* HgZnS2 (Cm), electrons: HSE06 with spin–orbit coupling Seebeck coefficient at 600 K (doping 1e+18 per cm³) -340 μV/K, Seebeck coefficient at 600 K (doping 1e+19 per cm³) -159 μV/K, Seebeck coefficient at 600 K (doping 1e+20 per cm³) -50 μV/K
* AgIn(SeO4)2 (C2/m): r²SCAN rms displacement at 298 K (Se, a) 0.103 Å, rms displacement at 298 K (Se, b) 0.084 Å, rms displacement at 298 K (Se, c) 0.106 Å, rms displacement at 298 K (O, a) 0.140 Å, rms displacement at 298 K (O, b) 0.134 Å, rms displacement at 298 K (O, c) 0.131 Å
* beta-BaHf(PO4)2, holes in the valence band: HSE06 with spin–orbit coupling (remark: The holes are so heavy that they may hop rather than move in bands, which the calculation assumes) Seebeck coefficient at 900 K (doping 1e+18 per cm³) 889 μV/K, Seebeck coefficient at 900 K (doping 1e+19 per cm³) 690 μV/K, Seebeck coefficient at 900 K (doping 1e+20 per cm³) 492 μV/K, Seebeck coefficient at 900 K (doping 1e+21 per cm³) 294 μV/K
* YPd3S4 (Pm-3n): r²SCAN resistivity rise at 300 K 0.36 % per K, resistivity at 77 K 17 μΩ cm, resistivity of 8nm wire along best of three axes at 300 K 120 μΩ cm, current weighted mean free path at 300 K 4.1 nm, Drude lifetime at 300 K 7.8 fs, electronic thermal conductivity by Wiedemann Franz at 300 K 7.6 W/(m K)
* C3H5N5O3Zn (Cc): r2SCAN+rVV10 and r2SCAN elastic constant (C11) 83.7 GPa, elastic constant (C12) 39.8 GPa, elastic constant (C13) 29.3 GPa, elastic constant (C22) 64.8 GPa, elastic constant (C23) 23.9 GPa, elastic constant (C33) 41.9 GPa
* Sr2CaTe3 (Immm): r2SCAN+rVV10 and r2SCAN hole Frohlich coupling 1.53, hole polaron binding 35 meV, hole polaron mass 0.75 m_e, mean longitudinal polar phonon 23 meV
* cubic perovskite CsMgF3, holes in the valence band: HSE06 with spin–orbit coupling highest power factor over relaxation time (300 K) 25 ×10¹⁰ W/(m K² s), highest power factor over relaxation time (600 K) 51 ×10¹⁰ W/(m K² s), highest power factor over relaxation time (900 K) 59 ×10¹⁰ W/(m K² s)
* trigonal BaSi2 (P-3m1, #164), electron transport: r2SCAN with spin–orbit coupling (remark: The undoped crystal's own electrons and holes change the coefficient by 10 μV/K or more up to 10²¹ per cm³ at 300 K, up to 10²¹ at 600 K and up to 10²¹ at 900 K, and the second set's often at heavier doping and lower temperature too. Those values hang on the overlap, and on giving electrons and holes the same relaxation time. r2SCAN can close a real gap. HSE06 gives these bands no gap) Seebeck coefficient at 900 K (doping 1e+18 per cm³) -7 μV/K, Seebeck coefficient at 900 K (doping 1e+19 per cm³) -7 μV/K, Seebeck coefficient at 900 K (doping 1e+20 per cm³) -7 μV/K, Seebeck coefficient at 900 K (doping 1e+21 per cm³) -12 μV/K
* beta-CoB4O7: r2SCAN+U mean phonon frequency (Co) 202 cm-1, mean phonon frequency (B) 840 cm-1, mean phonon frequency (O) 616 cm-1
* K3FeO2 (P41212, #92): r²SCAN vibrational free energy (50 K) 35 meV/atom, vibrational free energy (100 K) 30 meV/atom, vibrational free energy (200 K) 8 meV/atom, vibrational free energy (298 K) -24 meV/atom, vibrational free energy (600 K) -164 meV/atom, vibrational free energy (1000 K) -408 meV/atom
* ZnScRhO4 (Imma, #74), electron transport: r2SCAN with spin–orbit coupling Seebeck coefficient at 900 K (doping 1e+18 per cm³) -605 μV/K, Seebeck coefficient at 900 K (doping 1e+19 per cm³) -416 μV/K, Seebeck coefficient at 900 K (doping 1e+20 per cm³) -237 μV/K, Seebeck coefficient at 900 K (doping 1e+21 per cm³) -131 μV/K
* CsNaTe (P4/nmm, #129): r2SCAN and r2SCAN+rVV10 highest polar longitudinal frequency 187 cm-1